Calculated properties

Formula; Symmetry; Functional; K0 [GPa]
Mg2Ge2AsP3; C2; r²SCAN; 68